Calculated properties

the reaction Hf(NH2)F2* → HfF2* + NH2* on Hf/N-terminated HfN(100) by rev-vdW-DF2 => Hf-N bond length in the transition state (breaking bond) 3.19 Å, TS imaginary mode frequency with a frozen slab (absolute value) 175 cm-1, net Bader charge of the adsorbate at the transition state -0.88 e, ZPVE correction to the forward barrier height -0.02 eV